First-principles data

Formula	Space group	Functional	Result
monoclinic FrRbTiSe3	C2/m, no. 12	r2SCAN+rVV10	average net Bader charge per Fr atom 0.81 e; average net Bader charge per Rb atom 0.82 e; average net Bader charge per Ti atom 1.67 e; average net Bader charge per Se atom -1.10 e
orthorhombic Y4ScAg3	Pmmm, no. 47	r2SCAN meta-GGA	average net Bader charge per Y atom 1.36 e; average net Bader charge per Sc atom 0.08 e; average net Bader charge per Ag atom -1.84 e
cubic CaTl3	Pm-3m, no. 221	r2SCAN meta-GGA	average net Bader charge per Ca atom 1.36 e; average net Bader charge per Tl atom -0.45 e
monoclinic C10H12N2O2	P21, no. 4	r2SCAN+rVV10	average net Bader charge per C atom 0.42 e; average net Bader charge per H atom 0.05 e; average net Bader charge per O atom -1.16 e; average net Bader charge per N atom -1.26 e
trigonal RbHgIrF6	P312, no. 149	r2SCAN meta-GGA	average net Bader charge per Rb atom 0.94 e; average net Bader charge per Hg atom 1.21 e; average net Bader charge per Ir atom 1.80 e; average net Bader charge per F atom -0.66 e
trigonal Cs3AcNp2O9	P-3m1, no. 164	r2SCAN+U	average net Bader charge per Cs atom 0.84 e; average net Bader charge per Ac atom 2.32 e; average net Bader charge per Np atom 2.81 e; average net Bader charge per O atom -1.16 e
RbPuP2S7	P21/c	r2SCAN meta-GGA	average net Bader charge per Rb atom 0.86 e; average net Bader charge per Pu atom 1.89 e; average net Bader charge per P atom 1.64 e; average net Bader charge per S atom -0.86 e
orthorhombic Cm4O3Br4	Pmm2, no. 25	r2SCAN+rVV10	⟨q_Bader⟩(Cm) 1.75 e; average net Bader charge per O atom -1.33 e; average net Bader charge per Br atom -0.73 e